amorphous In-Zn-O with In:Zn = 1:1, In atom (with a share of the trapped electrons; neighbours O at 2.08, 2.11 and 2.28 Å; nearest metal In at 2.82 Å; 3.17 Å from the defect) at interstitial H (charge -1; as a hydroxyl; nearest metals In at 2.6 Å, In at 2.7 Å, In at 3.2 Å, In at 3.2 Å and In at 3.4 Å); DFT (r2SCAN) (remark: a learned potential made the glass; it may ionize in a larger cell; metals trap two of the electrons, and in HSE06 such forms are almost never as stable as charge +1); change in atomic-sphere s occupancy Δns (same atom, with the defect minus without) 0.23